DFT results

At the scalar-relativistic Hartree-Fock level, an isolated neutral Br–Pb atom pair (lowest-energy electronic solution found, vs. two non-interacting atoms) (remark: not checked against measurements) shows an E_int at R = 0.8 Å of 661.5 eV, an E_int at R = 0.9 Å of 409.5 eV and an E_int at R = 1 Å of 258.0 eV.

At the scalar-relativistic LDA level, an isolated neutral He–Sb atom pair (lowest-energy electronic solution found, vs. two non-interacting atoms) (remark: not checked against measurements) shows an E_int at R = 2.4 Å of 0.308 eV, an E_int at R = 2.6 Å of 0.147 eV, an E_int at R = 2.8 Å of 0.062 eV, an E_int at R = 3 Å of 0.019 eV and an E_int at R = 3.25 Å of -0.003 eV.

At the scalar-relativistic ωB97M-V level, an isolated neutral C–Lu atom pair (lowest-energy electronic solution found, vs. two non-interacting atoms) (remark: not checked against measurements) shows an E_int at R = 1.1 Å of 22.50 eV, an E_int at R = 1.2 Å of 12.66 eV, an E_int at R = 1.3 Å of 6.610 eV, an E_int at R = 1.4 Å of 2.905 eV, an E_int at R = 1.5 Å of 0.544 eV and an E_int at R = 1.6 Å of -0.951 eV.

At the scalar-relativistic PBE0 level, an isolated neutral Sc–Lu atom pair (lowest-energy electronic solution found, vs. two non-interacting atoms) (remark: not checked against measurements) shows an E_int at R = 0.3 Å of 8466.6 eV, an E_int at R = 0.35 Å of 5635.1 eV, an E_int at R = 0.4 Å of 3855.2 eV, an E_int at R = 0.45 Å of 2679.4 eV, an E_int at R = 0.5 Å of 1905.9 eV and an E_int at R = 0.6 Å of 1036.5 eV.

At the scalar-relativistic r2SCAN level, an isolated neutral Nb–Lu atom pair (lowest-energy electronic solution found, vs. two non-interacting atoms) (remark: not checked against measurements) shows an E_int at R = 0.35 Å of 9789.7 eV, an E_int at R = 0.4 Å of 6704.2 eV, an E_int at R = 0.45 Å of 4712.2 eV, an E_int at R = 0.5 Å of 3332.6 eV, an E_int at R = 0.6 Å of 1732.5 eV and an E_int at R = 0.7 Å of 977.1 eV.

At the scalar-relativistic ωB97M-V level, an isolated neutral B–N atom pair (lowest-energy electronic solution found, vs. two non-interacting atoms) (remark: not checked against measurements) shows an E_int at R = 0.6 Å of 66.53 eV, an E_int at R = 0.7 Å of 35.47 eV, an E_int at R = 0.8 Å of 16.72 eV, an E_int at R = 0.9 Å of 5.973 eV, an E_int at R = 1 Å of 0.074 eV and an E_int at R = 1.1 Å of -2.821 eV.

According to scalar-relativistic MP2, an isolated pair of neutral H and Ca atoms (lowest electronic state found, relative to the separate atoms) (remark: not checked against measurements) has an E_int at R = 0.05 Å of 4121.2 eV, an E_int at R = 0.07 Å of 2639.1 eV, an E_int at R = 0.1 Å of 1580.5 eV, an E_int at R = 0.125 Å of 1120.9 eV, an E_int at R = 0.15 Å of 837.3 eV and an E_int at R = 0.2 Å of 520.3 eV.

At the scalar-relativistic r2SCAN level, the isolated neutral Ca–Ca diatomic system (lowest-energy electronic solution found, vs. two non-interacting atoms) (remark: not checked against measurements) shows an E_int at R = 1.8 Å of 6.209 eV, an E_int at R = 2 Å of 3.454 eV, an E_int at R = 2.2 Å of 2.091 eV, an E_int at R = 2.4 Å of 1.341 eV, an E_int at R = 2.6 Å of 0.909 eV and an E_int at R = 2.8 Å of 0.555 eV.

At the scalar-relativistic LDA level, an isolated neutral Hf–Pb atom pair (lowest-energy electronic solution found, vs. two non-interacting atoms) (remark: not checked against measurements) shows an E_int at R = 0.45 Å of 7774.5 eV, an E_int at R = 0.5 Å of 5434.4 eV, an E_int at R = 0.6 Å of 2781.7 eV, an E_int at R = 0.7 Å of 1539.5 eV, an E_int at R = 0.8 Å of 891.1 eV and an E_int at R = 0.9 Å of 534.8 eV.

At the scalar-relativistic LDA level, an isolated neutral Si–Ca atom pair (lowest-energy electronic solution found, vs. two non-interacting atoms) (remark: not checked against measurements) shows an E_int at R = 0.45 Å of 889.5 eV, an E_int at R = 0.5 Å of 660.9 eV, an E_int at R = 0.6 Å of 394.0 eV, an E_int at R = 0.7 Å of 256.0 eV, an E_int at R = 0.8 Å of 175.9 eV and an E_int at R = 0.9 Å of 119.0 eV.

According to scalar-relativistic r2SCAN, an isolated neutral W–Pt atom pair (lowest-energy electronic solution found, vs. two non-interacting atoms) (remark: not checked against measurements) has an E_int at R = 1 Å of 296.8 eV.

At the scalar-relativistic r2SCAN level, an isolated neutral Zn–Sb atom pair (lowest-energy electronic solution found, vs. two non-interacting atoms) (remark: not checked against measurements) shows an E_int at R = 0.3 Å of 9372.0 eV, an E_int at R = 0.35 Å of 6290.6 eV, an E_int at R = 0.4 Å of 4423.5 eV, an E_int at R = 0.45 Å of 3151.5 eV, an E_int at R = 0.5 Å of 2242.0 eV and an E_int at R = 0.6 Å of 1215.7 eV.